DFT results

| Crystal | Space group | System | Theory | Remark | Result |
|---|---|---|---|---|---|
| CdAgScTe3 | P1, no. 1 | - | HSE06 | - | theoretical band gap 2.03 eV |
| ScTiAl4 | F-43m | - | LDA | - | density of states within about 0.2 eV of the Fermi level 0.500 states/eV per atom |
| TiGe3C4 | P3m1, no. 156 | - | PBEsol | - | elastic Debye temperature 617.5 K |
| Sb2S5 | C2/c | - | r2SCAN | - | formation energy 0.01 eV per atom |
| TiGaTa2C4 | P2/m, no. 10 | - | rVV10 | - | formation energy -0.14 eV per atom |
| Mn2Ge | P6_3/mmc, no. 194 | - | LDA | - | net magnetic moment 1.57 μB per atom |
| InGa2N2As | P3m1, no. 156 | +2.4% biaxial strain in the (10-10) plane | PBEsol | - | volume 16.6 Å³ per atom |
| TaPtAl | F-43m, no. 216 | - | PET-MAD-S 1.6 (machine-learned potential) | - | volume 18.4 Å³ per atom |
| YZrZn2 | P4/mmm | - | vdW-DF | - | density of states within about 0.4 eV of the Fermi level 0.820 states/eV per atom |
| ScPdSn | F-43m, no. 216 | on the lattice of ScNiSn | r2SCAN | - | density of states within about 0.2 eV of the Fermi level 0.818 states/eV per atom; mean Fermi velocity 3.812 10⁵ m/s |
| Sr2HfPtO6 | C2/m, no. 12 | - | SevenNet-l3i5 (machine-learned potential) | - | volume 13.3 Å³ per atom |
| BaSrHf2O6 | Imm2, no. 44 | - | r2SCAN | without LO-TO splitting | highest zone-center phonon frequency 817 cm⁻¹ |